Calculated properties

Formula & Case & Method & Remark & Result \\
\hline
otherwise H-covered Si(110) & reaction SnCl2(g) → SnCl2* (addition to dangling bonds; the Sn atom bridges the two sites) at two bonded surface atoms (bare Si and bare Si), 1.25 nm² cell & HSE06-D3(BJ)//r2SCAN+rVV10 with a CCSD(T) cluster correction & r2SCAN+rVV10 missed its lab check on barriers; a barrierless path may exist; a lower path may exist & barrier height referenced to the adsorbed state 0.22 eV; ΔE‡ measured from the infinitely separated reactants -0.77 eV; reverse activation energy 0.41 eV \\
methylated amorphous SiO2 (a model of SiOCH), with 2.8 Si-CH3 and 1.4 OH per nm² & reaction OctPO3H2 → C8H18O3P* + H* (by O-H scission, opening one of the surface's Si-O bonds; OctPO3H2 = octylphosphonic acid), 2.90 nm² cell & ωB97M-V//r2SCAN+rVV10 & r2SCAN+rVV10 missed its lab check on barriers; one patch of a glass that a learned potential made; the slab may have a lower form & surface reaction barrier starting from the adsorbed state 1.41 eV; transition-state level, with the zero of energy at the separated reactants -0.11 eV \\